Simulation summary

| Formula | Space group | Case | Functional | Seebeck coefficient at 300 K and a carrier concentration of 1e+18 cm⁻³ [μV K⁻¹] | Seebeck coefficient at 300 K and a carrier concentration of 1e+19 cm⁻³ [μV K⁻¹] | Seebeck coefficient at 300 K and a carrier concentration of 1e+20 cm⁻³ [μV K⁻¹] | Seebeck coefficient at 300 K and a carrier concentration of 1e+21 cm⁻³ [μV K⁻¹] |
|---|---|---|---|---|---|---|---|
| Ca4AsPO | No. 107 | p-type conduction | r2SCAN + SOC | 512 | 316 | 144 | 56 |
| Ca3MoO6 | No. 12 | conduction-band electrons | r2SCAN + SOC | -581 | -384 | -205 | -88 |